Computed values

Al1 Cu1 Sr2 (No. 38) / r2SCAN / volume-normalised absorption cross-section of a small spherical particle in water over 400–700 nm: 37 μm²/μm³ / volume-normalised absorption cross-section of a small spherical particle in water over 700–1350 nm: 6.3 μm²/μm³
DyNiGe (Pnma) / r2SCAN / volume-normalised absorption cross-section of a small spherical particle in water over 400–700 nm: 15 μm²/μm³ / volume-normalised absorption cross-section of a small spherical particle in water over 700–1350 nm: 7.1 μm²/μm³
Ga3 In2 (No. 166) / r2SCAN / ⟨V_Bader⟩(In): 24.8 Å^3 / ⟨V_Bader⟩(Ga): 19.4 Å^3
TlCd2InCl6 (C2/c) / r2SCAN+rVV10 / Tl 6s orbital occupancy per atom: 2.0 / centroid of the occupied Tl 6s PDOS (E_VBM = 0): -3.47 eV / Tl 6p orbital occupancy per atom: 0.8 / Cd 4d orbital occupancy per atom: 10 / centroid of the occupied Cd 4d PDOS (E_VBM = 0): -7.86 eV / In 5s orbital occupancy per atom: 1.9
ZnCrP2O7 (P-1) / r2SCAN+U / magnetic moment per atom: 0.36 μ_B/atom
Ba2 Ga1 Pd4 Zn3 (No. 115) / r2SCAN / mean atoms-in-molecules (AIM) charge on Ba: 1.27 e / mean atoms-in-molecules (AIM) charge on Pd: -0.80 e / mean atoms-in-molecules (AIM) charge on Zn: 0.15 e / mean atoms-in-molecules (AIM) charge on Ga: 0.22 e
Cu2 Mg1 Y2 (No. 127) / r2SCAN / maximum ρλ over the transport axes: 12.3 ×10⁻¹⁶ Ω m²
Br6 H2 Si1 (No. 15) / r2SCAN+rVV10 / electron effective mass m_e* at 30° from the (001) normal: 0.64 m_0 / m_e* along b: 1.3 m_0 / electron effective mass along a direction 12° from [101̄]: 1.4 m_0